Computed values

When an O atom (bonded to 3 In and 1 Ga; 3.32 Å from the defect) at interstitial H (charge +1; as a hydroxyl; nearest metals Zn at 2.3 Å, Zn at 2.4 Å, Zn at 2.5 Å, Ga at 2.6 Å and In at 2.9 Å) in amorphous phase of InGaZnO4 (3 K/ps quench) is calculated with DFT (r2SCAN) (remark: such values missed their lab check; a learned potential made the glass; includes a lasting rearrangement of the glass), the quadrupole coupling C_Q of ¹⁷O is -2.65 MHz and the field-gradient asymmetry η is 0.52.
When the aqueous equilibrium [TeO(OH)2(H2O)] + H3PO4 ⇌ [Te(H2PO4)(OH)3] + H2O (ligand, in any protonation state: phosphate) is calculated with PBE0-D3(BJ)/SMD//B3LYP-D4 with no outer waters (remark: not checked against measurements, and ωB97M-V/SMD's mean absolute error on binding constants is 9.3 log units), the log10 of the equilibrium constant at 25 °C is 4.3.
When (CH3)3CNH2 adsorbate on Ru(0001) predosed with 1.3 hfac per square nanometre (1.59 nm² cell, hfac: hexafluoroacetylacetonate) is calculated with RPBE//rev-vdW-DF2 (remark: the same calculation in rev-vdW-DF2 missed its lab check on clean surfaces; the clean surface's cell may differ in width), the change in adsorption energy from the clean surface (positive if weaker) is -0.17 eV.
We ran HSE06 on r2SCAN geometries on an O atom (bonded to 2 Ga and 1 Zn; 2.99 Å from the defect) at an O vacancy holding one H (charge +1; as H on metal; the missing O was bonded to 3 In; nearest metals In at 2.0 Å, In at 2.1 Å, In at 2.4 Å, Ga at 3.1 Å and Zn at 3.3 Å) in amorphous 2:3:1 indium-gallium-zinc oxide (remark: such values missed their lab check; a learned potential made the glass) and found that its quadrupole coupling C_Q of ¹⁷O is 5.98 MHz.
We ran rev-vdW-DF2 on a bilayer of α-In2Se3-type Ga2Te3 (fourfold side down) in AbBcA AcCbA stacking (sites lettered from the bottom, anions in capitals) (remark: not checked against measurements; rough, as the gap is nearly or fully closed; a layer's own planes slip at some shifts, so it may keep its form only by symmetry) and found that its electrostatic potential step (vacuum above minus below) is -827.5 mV.
When substitutional Nb on the Ru site in amorphous Ru50Zr50 (mean over sites) is calculated with RPBE on r2SCAN geometries (remark: not checked against measurements; a learned potential made the glass; sites were chosen for an easy hop of the host's atom), the barrier to hop into a neighbouring Ru vacancy is 1.19 eV.
When a Ga atom (bonded to 4 O at 1.80 to 1.89 Å) in amorphous ternary oxide containing indium and gallium in a mole ratio of 1 to 5 (defect-free, quenched sample 3) is calculated with HSE06 on r2SCAN geometries (remark: such values missed their lab check; a learned potential made the glass), the quadrupole coupling C_Q of ⁷¹Ga is 18.1 MHz.
We ran r2SCAN on HSE06 geometries on Si on Ga's site next to interstitial N in wurtzite GaN in P63mc (charge +1, spin 1/2, about Cs symmetry, nucleus: N with 1 N at 1.35 Å, 1 Si at 1.69 Å and 1 Ga at 1.94 Å, part of the defect, 1.35 Å from the atom with the most spin) (remark: in a test radical the isotropic part was over 25% off the all-electron value) and found that its isotropic ¹⁴N hyperfine coupling a is 11.8 MHz and its axial ¹⁴N hyperfine coupling b (A∥ = a + 2b) is 9.13 MHz.